WSeTe (P3m1), pressure: 2 GPa by PBE+D3(BJ) => volume 21.2 Å³ per atom